Computed values

DD-PBE0 on HSE06 geometries gives a defect pair of a F-on-C substitution and a vanadium-on-Si substitution in 4H-CSi (4H polytype, charge +3, spin 1/2, on the quasi-cubic site of C and the quasi-cubic site of Si, about C1 symmetry, nucleus: Si with 4 C at 1.85 to 1.95 Å and 1 V at 2.58 Å, 2.58 Å from the atom with the most spin) a net spin on the atom (in its Voronoi cell) of 0.009 electrons.

DFT (LDA) gives polar orthorhombic (Pca21) HfO2 with La on 6.25% of the cation sites and Ta on 6.25% of the cation sites (ε = 0% (biaxial), (001) film, Hf28La2Ta2O64 SQS supercell, uniform P reversal along the tetragonal-mediated path) (remark: the same calculation in r2SCAN+rVV10 missed its lab check; the tetragonal structure is distorted; real films switch at far lower fields) an intrinsic coercive field from the path's steepest slope (forward) of 13.1 MV/cm and an intrinsic coercive field from the path's steepest slope (backward) of 14.9 MV/cm.

DFT-r2SCAN predicts that Br bound to the Ti vacancy in Si2Ti (Cmcm) (remark: not checked against measurements; the lowest interstitial has a host atom off its site, which may take a high barrier to reach) has a log10 of the vacancies per host atom needed to trap half of the Br (100 °C) of -41.7, a log10 of the vacancies per host atom needed to trap half of the Br (400 °C) of -23.2 and a log10 of the vacancies per host atom needed to trap half of the Br (800 °C) of -14.6.

harmonic transition-state theory on RPBE//rev-vdW-DF2 gives the elementary step CH2NH2* + * → CHNH2* + H* on Mo5Si3(110) with Si termination a log10 of the forward rate constant in s⁻¹ (200 °C) of 3.3, a log10 of the forward rate constant in s⁻¹ (300 °C) of 4.9, a log10 of the forward rate constant in s⁻¹ (400 °C) of 6.0 and a log10 of the backward rate constant in s⁻¹ (300 °C, per site at unit coverages) of 4.3.

binary-encounter-Bethe (BEB) theory on G0W0 levels//ωB97X-D3(BJ) predicts that gaseous Ru(allyl)2 (name: bis(allyl)ruthenium) (remark: not checked against measurements; a ground state's spin is unsure) has a total electron-impact ionization cross section at 8 eV of 0.272 Å², a total electron-impact ionization cross section at 10 eV of 1.56 Å², a total electron-impact ionization cross section at 12 eV of 3.31 Å², a total electron-impact ionization cross section at 15 eV of 6.39 Å², a total electron-impact ionization cross section at 20 eV of 11.7 Å² and a total electron-impact ionization cross section at 30 eV of 18.9 Å².

HISS gives P on Si's site next to interstitial O in beta-Si3N4 (P63/m) (net spin 1 μB at charge -2 and 0 μB at charge -3, in a metastable form at charge -2) (remark: it has rearranged away from the named sites; one charge is never the lowest (negative U); such barriers missed their lab check, and real ones can be far lower) a classical capture barrier from the configuration-coordinate curves (electron capture at charge -2) of 0.28 eV, a Marcus capture barrier (electron capture at charge -2) of 0.38 eV and a Marcus capture barrier (hole capture at charge -3) of 1.02 eV.

DFT-PBEsol gives wurtzite ZnS with 50% Mg on the cation sublattice (σ = 0, monodomain, single SQS configuration, Zn24Mg24S48) (remark: not checked against measurements) a piezoelectric constant e33 of 0.44 C/m², a piezoelectric constant e31 of -0.22 C/m², a piezoelectric constant e15 of -0.17 C/m² and a piezoelectric constant e31,f of a clamped film of -0.41 C/m².

HSE06 ΔSCF on r2SCAN+rVV10 geometries predicts that a Hf atom (bonded to 4 I, and to 2 O of the surface) of intact adsorbed HfI4 on bare m-HfO2(-111) surface (θ = 0.76 nm⁻²) (remark: its lab check passed, but had no case like this; its calibration, in a metal, may not carry over; less sure for a transition metal in a compound) has a core-level Hf 4f7/2 binding energy (from the vacuum level of the adsorbate-free surface, calibrated to one measured line) of 21.91 eV.

DFT-PBEsol predicts that Nb on Ta's site in rock-salt TaC (Fm-3m) (remark: not checked against measurements) has a change in formation energy at a hydrostatic volume change of -1.5% of 5 meV, a change in formation energy at a hydrostatic volume change of +1.5% of -6 meV, a change in formation energy at -2% biaxial strain in the (001) plane of 9 meV, a change in formation energy at +2% biaxial strain in the (001) plane of -15 meV, a change in formation energy at -1% strain under uniaxial stress along [100] of 2 meV and a change in formation energy at +1% strain under uniaxial stress along [100] of -3 meV.

r2SCAN+rVV10 gives a 2-atom Au cluster on bare RuAl(110) (unreacted with the surface) (remark: this method missed its lab check; the program warned about an electronic state; the slab's magnetism may be an artefact) an energy of the heaped or upright form less the flat-lying form of 1.75 eV.

DFT-r2SCAN gives a Re-on-Al substitution (Re_Al) in B3 AlAs (remark: the spin is unsure) a local moment on the Re atom (charge -1, in its PAW sphere) of 0.50 μB.

r2SCAN on HSE06 geometries gives a defect pair of a Cl-on-O substitution and a Ga-on-Zr substitution (Cl_O–Ga_Zr) in monoclinic O2Zr (charge -1, spin 1/2, on the O site with 3 Zr at a mean 2.09 Å, about C1 symmetry, nucleus: O with 4 Zr at 2.12 to 2.30 Å, 2.12 Å from the atom with the most spin) (remark: this charge is never the stable one; in a test radical the isotropic part was over 25% off the all-electron value) an isotropic ¹⁷O hyperfine coupling a of -3.23 MHz and an axial ¹⁷O hyperfine coupling b (A∥ = a + 2b) of -6.16 MHz.

DFT-r2SCAN predicts that Ru (Fm-3m) ((111)[11-2] shear at a constant hydrostatic pressure of 4 GPa, other stress components relaxed, stress and strain relative to the hydrostatic state) has a volume change (at 1.4% shear strain) of 0.0 %, a volume change (at 3.5% shear strain) of 0.0 % and a volume change (at 7% shear strain) of 0.2 %.

LAK on r2SCAN geometries predicts that an O atom (bonded to 2 Ga and 1 Zn; 3.92 Å from the defect) at an O vacancy holding two H (charge 0; as two H on metals; the missing O was bonded to 3 Ga; nearest metals Ga at 1.8 Å, Ga at 2.1 Å, Ga at 2.2 Å, Zn at 3.4 Å and Ga at 3.5 Å) in amorphous gallium zinc oxide with an atomic Ga:Zn ratio of 2:1 (remark: such values missed their lab check; a learned potential made the glass) has a quadrupole coupling C_Q of ¹⁷O of 4.17 MHz.

r2SCAN+rVV10 gives the etch step (*Ge)2GeF2 + Cl2(g) → (*Ge)GeClF2 + *GeCl (Cl2 breaking the Ge-Ge back bond; once the site has reacted with 1 F2) on Ge(111) with a full layer of F, one on each top Ge atom (cell area 1.25 nm²) (remark: this method missed its lab check on barriers; a lower path may exist; an adsorbed atom starts beneath the surface; other bonds change too) a reverse barrier of 2.10 eV.

PBE0-D3(BJ)//ωB97X-D3(BJ) predicts that the gas-phase proton-transfer reaction Zr(OH)3Cl + H2O → Zr(OH)4 + HCl (remark: the same calculation in ωB97M-V missed its lab check on transition metals' reaction enthalpies) has a reaction enthalpy at 298 K of 45.1 kJ/mol.